| Compound | Case | Method | Remark | Result |
|---|---|---|---|---|
| Hf substituted at the Ti position in non-crystalline Ru50Ti50 | arithmetic mean over sites | PBEsol on r2SCAN geometries | not checked against measurements; a learned potential made the glass; some hops don't start from their lowest state; only 1 site gave a value; sites were chosen for an easy hop of the host's atom | vacancy binding energy, Eb, with a neighbouring Ti vacancy (positive if attractive) -0.03 eV; activation barrier for a jump into an adjacent vacant Ti site 0.49 eV |
| Ga substituted at the Ti position in non-crystalline TiN | arithmetic mean over sites | RPBE on r2SCAN geometries | not checked against measurements; a learned potential made the glass; sites were chosen for an easy hop of the host's atom | vacancy binding energy, Eb, with a neighbouring Ti vacancy (positive if attractive) 0.18 eV; activation barrier for a jump into an adjacent vacant Ti site 0.28 eV; ΔQ relative to Ti self-diffusion (ΔEm − Eb, vacancy mechanism, Eb > 0 for attraction) -1.05 eV |
| Pd substituted at the Ti position in non-crystalline Ti42C17N41 | arithmetic mean over sites | r²SCAN | not checked against measurements; a learned potential made the glass; some hops differ from the host atom's; only 1 site gave a value; sites were chosen for an easy hop of the host's atom | vacancy binding energy, Eb, with a neighbouring Ti vacancy (positive if attractive) 0.74 eV |
| Bi substituted at the Ti position in non-crystalline Ti47N33O20 | arithmetic mean over sites | RPBE on r2SCAN geometries | not checked against measurements; a learned potential made the glass; only 2 sites gave a value; sites were chosen for an easy hop of the host's atom | vacancy binding energy, Eb, with a neighbouring Ti vacancy (positive if attractive) 0.45 eV |
| P substituted at the Ti position in non-crystalline TiSi | arithmetic mean over sites | PBEsol on r2SCAN geometries | not checked against measurements; a learned potential made the glass; some hops don't start from their lowest state; some hops differ from the host atom's; sites were chosen for an easy hop of the host's atom | vacancy binding energy, Eb, with a neighbouring Ti vacancy (positive if attractive) -0.43 eV |
| Ag on Ti's site in amorphous TiN | mean over sites | r²SCAN | not checked against measurements; a learned potential made the glass; only 2 sites gave a value; sites were chosen for an easy hop of the host's atom | vacancy binding energy, Eb, with a neighbouring Ti vacancy (positive if attractive) -0.43 eV |